First-principles data

[rev-vdW-DF2] atomic Cl adlayer on Al-terminated NiAl(100), surface cell area 1.0 nm²: work function (10.0 per nm²) = 5.65 eV, mean Bader charge per adsorbate (10.0 per nm²) = -0.79 e, work function (12.1 per nm²) = 5.84 eV, mean Bader charge per adsorbate (12.1 per nm²) = -0.77 e
[RPBE on rescaled r2SCAN geometries] Al3Ru2 (I4/mmm, tetragonal), free-standing (110) nanofilm (thickness 0.22 nm), 1-atom-thick layer (remark: this method missed its lab check on elements' work functions): work function = 4.51 eV